Computed values

L12 ZrRh₃, Na_Zr defect, site fraction 1/8
functional: r2SCAN+D3(BJ)+SOC
electronic density of states near the Fermi level (within about 0.4 eV): 0.861 states/eV per atom

LaSc₃Al₈ [No. 8]
functional: HSE
electronic density of states near the Fermi level (within about 0.4 eV): 0.446 states/eV per atom

CoNiCuAl₃ [No. 99], Fe_Ni defect, site fraction 1/4
functional: HSE
electronic density of states near the Fermi level (within about 0.4 eV): 0.248 states/eV per atom
spin polarisation of the electronic states near the Fermi level: -19.86 %
total magnetic moment per cell: 6.064 μB
largest atomic spin magnetic moment: 1.813 μB

Al₆NAsSb₄ [No. 5], Bi_Sb defect (site 1 of 4), site fraction 1/16
functional: GGA-PBEsol
electronic density of states near the Fermi level (within about 0.4 eV): 0.191 states/eV per atom

Sc₂VNi₉ [No. 123], Zr_V defect, site fraction 1/4
functional: r²SCAN
electronic density of states near the Fermi level (within about 0.4 eV): 0.730 states/eV per atom

ScGe₂BiSe₅ [No. 156]
functional: LAK
electronic density of states near the Fermi level (within about 0.4 eV): 0.198 states/eV per atom

Mn₂FeGa [No. 123], V_Ga× defect, 32-atom simulation cell
functional: GGA-PBEsol
electronic density of states near the Fermi level (within about 0.4 eV): 0.997 states/eV per atom
spin polarisation of the electronic states near the Fermi level: 13.54 %
largest atomic spin magnetic moment: 2.095 μB

LaPd₅Ag₂ [No. 12]
functional: HSE
electronic density of states near the Fermi level (within about 0.4 eV): 0.180 states/eV per atom

TaSnS₂Se₂ [No. 164]
functional: r2SCAN+D3(BJ)
electronic density of states near the Fermi level (within about 0.4 eV): 0.287 states/eV per atom

YCo₂Si₂ [No. 139], Ge_Si defect, 25% Ge doping
functional: SCAN
electronic density of states near the Fermi level (within about 0.4 eV): 0.515 states/eV per atom

Rh4InSn6 [I-42m]
functional: GGA-PBEsol
electronic density of states near the Fermi level (within about 0.4 eV): 0.379 states/eV per atom

fcc Cu, substitutional vanadium, 3.7% V doping
functional: GGA-PBEsol
electronic density of states near the Fermi level (within about 0.4 eV): 0.420 states/eV per atom
spin polarisation of the electronic states near the Fermi level: 19.38 %
total magnetic moment per cell: 2.385 μB
largest atomic spin magnetic moment: 1.760 μB

alpha-MoB₂, Zr_Mo defect, 5.56% Zr doping
functional: r2SCAN+D3(BJ)
electronic density of states near the Fermi level (within about 0.4 eV): 0.455 states/eV per atom

IrPt₃ [No. 221], Ir_Pt× defect, 32-atom simulation cell
functional: HSE
electronic density of states near the Fermi level (within about 0.4 eV): 1.013 states/eV per atom

CrCo₂GaC [No. 123]
functional: r²SCAN
electronic density of states near the Fermi level (within about 0.4 eV): 0.559 states/eV per atom
spin polarisation of the electronic states near the Fermi level: -30.43 %
largest atomic spin magnetic moment: 1.725 μB

Sc₁₀In₃Sb₃ [No. 189], Ti_Sc defect (next to 3 In, 3 Sb and 2 Sc), site fraction 1/20
functional: LDA
electronic density of states near the Fermi level (within about 0.4 eV): 0.903 states/eV per atom
total magnetic moment per cell: 0.005 μB
largest atomic spin magnetic moment: 0.004 μB

ScPt2Zn [I-4m2], neutral Pt-on-Sc antisite, 36-atom cell
functional: LDA
electronic density of states near the Fermi level (within about 0.4 eV): 0.407 states/eV per atom

FeCoGaSi [No. 216]
functional: WC
electronic density of states near the Fermi level (within about 0.4 eV): 0.589 states/eV per atom

HfTiNbN₃ [No. 156]
functional: HSE12s
remark: doubtful: the result may have an error that comes from the set-up or the analysis
electronic density of states near the Fermi level (within about 0.4 eV): 0.334 states/eV per atom

D022 NbAl3 [I4/mmm], Fe substituting for Al (site 2 of 2), 1 in 27
functional: r²SCAN
electronic density of states near the Fermi level (within about 0.4 eV): 0.235 states/eV per atom
spin polarisation of the electronic states near the Fermi level: -13.38 %
total magnetic moment per cell: 4.259 μB
largest atomic spin magnetic moment: 3.031 μB

B11 TiAg [No. 129], Ta_Ti defect, site fraction 1/16
functional: GGA-PBEsol
electronic density of states near the Fermi level (within about 0.4 eV): 0.621 states/eV per atom

PdAl₃ [No. 62], V_Al× defect (site 1 of 2), 32-atom simulation cell
functional: HSE
electronic density of states near the Fermi level (within about 0.4 eV): 0.252 states/eV per atom

Sr₂Au₃Zn₄Sn [No. 115]
functional: rev-vdW-DF2
electronic density of states near the Fermi level (within about 0.4 eV): 0.433 states/eV per atom

Ru₂CoPtAl₄ [No. 65], Al_Ru× defect, 32-atom simulation cell
functional: BEEF-vdW
electronic density of states near the Fermi level (within about 0.4 eV): 0.331 states/eV per atom
spin polarisation of the electronic states near the Fermi level: 3.40 %
total magnetic moment per cell: 1.97 μB
largest atomic spin magnetic moment: 0.661 μB